Computed values

compound; space group; case; functional; result; lab value
orthorhombic ordered GaP0.75Sb0.25; Amm2; Ge incorporated on the P sublattice (site 1 of 2), doped with 16.7% germanium; DFT-HSE06; theoretical energy gap between occupied and unoccupied states 0.000 eV; -
(100)-oriented monoclinic ordered Ge0.8Si0.2 surface; C2/m; H-terminated 11.5 Å slab; DFT-PBEsol; surface formation energy with respect to the bulk and H2 molecules 0.469 J m⁻²; -
ordered W0.5Mo0.5Ge2; -; slab cut parallel to the (110) plane, ≈9 Å thick, Mo → Ti substitution at the outermost Mo sites; DFT-PBEsol; electronic density of states near the Fermi level (within about 0.2 eV) 0.769 states/eV per atom; -
(110)-oriented tetragonal Al4Ni5Sc surface; P4/mmm; 4.1-Å-thick slab; DFT-r2SCAN; electron work function 4.38 eV; -
(100)-oriented tetragonal ZnPt2Sc surface; I-4m2; 7.6-Å-thick slab; DFT-r2SCAN; electron work function 4.24 eV; -
α-P3N5; C2/c; Ge incorporated on the P sublattice (site 1 of 2), 1/12 substitution; HLE17; "theoretical largest energy gap near the Fermi level 3.833 eV; theoretical energy gap between occupied and unoccupied states 0.201 eV"; P3N5 (amorphous): optical gap 5.1 eV (film, approximate value)
ZrNiCu4; F-43m; -; PET-OMat-S (machine-learned potential); formation energy per atom -0.14 eV per atom; -
(110)-oriented tetragonal AgYLaCa surface; P4mm; 7.7-Å-thick slab; GAM; electronic density of states near the Fermi level (within about 0.2 eV) 1.375 states/eV per atom; -